TiAu₂Al (space group P4/mmm, No. 123) was studied in MS0, where its electronic DOS in a window of about ±0.2 eV centered on the Fermi energy equals 0.456 states/eV per atom, its average band velocity magnitude at E_F equals 6.243 10⁵ m/s, its degree of spin polarisation around E_F equals 16.76 % and its maximum local spin moment equals 0.805 μ_B.

Within BEEF-vdW, PtPdTe₄ (space group C2/m, No. 12) is found to have an electronic DOS in a window of about ±0.4 eV centered on the Fermi energy of 0.449 states/eV per atom.

Within HSE06, Fr₃HCl₂ (space group P3m1, No. 156) is found to have a cell parameter a of 9.877 Å and a c-axis length of 12.19 Å.

Within r²SCAN, a S atom occupying a Te lattice site in Hf₃Te (space group P1, No. 1) (1 in every 8 substituted) is found to have a substitutional energy of -1.21 eV.

Neutral interstitial Sc in ScCu₆O₈ (space group Fm3̄m, No. 225) (30-atom simulation cell) was studied in HISS, where its electronic DOS in a window of about ±0.4 eV centered on the Fermi energy equals 0.326 states/eV per atom.

Within r2SCAN+D3(BJ), a neutral Yb vacancy in delafossite YbAgO₂ (28-atom simulation cell) is found to have an electronic DOS in a window of about ±0.4 eV centered on the Fermi energy of 1.899 states/eV per atom.

ordered Rb₀.₂Na₀.₈I (110) (space group C2/m, No. 12) (film 8.8 angstroms in thickness) was studied in HSE06, where its calculated bandgap energy equals 4.41 eV.

Within HISS, In₄N₃As (112̄0) (space group P3m1, No. 156) (film 9.2 angstroms in thickness) is found to have a calculated bandgap energy of 0.34 eV.

Within r2SCAN+rVV10, a neutral Pd vacancy (site 1 of 5) in MnPd₁₄Ag (space group P4/mmm, No. 123) (32-atom simulation cell) is found to have an electronic DOS in a window of about ±0.4 eV centered on the Fermi energy of 1.122 states/eV per atom, a degree of spin polarisation around E_F of -16.35 %, a M_tot per cell of 16.48 μ_B and a maximum local spin moment of 4.306 μ_B.

Mn₆Fe₃CoGe₆ (space group P312, No. 149) was studied in PBEsol+DMFT, where its long-time d-shell moment in the paramagnet (maximum over sites) equals 2.699 μ_B and its maximum instantaneous local moment of a d shell equals 3.084 μ_B.

Within GGA-PBEsol, InNiO₃ (space group Pnma, No. 62) (remark: doubtful; without LO-TO splitting) is found to have a highest-frequency Γ mode without LO–TO splitting of 597 cm^-1.

Within HSE06, YMo₆Se₈ (space group R3̄, No. 148) is found to have an electronic DOS in a window of about ±0.4 eV centered on the Fermi energy of 0.271 states/eV per atom.